Cr4AlN3 (P63/mmc, hexagonal)
functional: GGA-PBEsol
magnetization M: 0.75 μB/atom

MgCu3O4 (P-43m, cubic)
functional: vdW-DF2
magnetization M: 0.00 μB/atom

Zn2NiO3 (P-3m1, trigonal), -1% biaxial strain in the (0001) plane
functional: r²SCAN+rVV10
magnetization M: 0.00 μB/atom

L12 Ni3Mn
functional: revTPSS
magnetization M: 1.23 μB/atom
lab value: saturation moment per atom = 1.02 μB (Cu3Au type (L1_2))

Sr2HfRuO6 (I4/m, tetragonal), +2% biaxial strain in the (100) plane, other dimensions held
functional: GGA-PBEsol
magnetization M: 0.20 μB/atom

TmLi2In (Fm-3m, cubic)
functional: GGA-PBEsol
magnetization M: 0.37 μB/atom

MoReS4 (P-6m2, hexagonal)
functional: GGA-PBEsol
magnetization M: 0.00 μB/atom

calcite-type FeBO3 (R-3c)
functional: PBE+U
remark: not the ground state
magnetization M: 1.00 μB/atom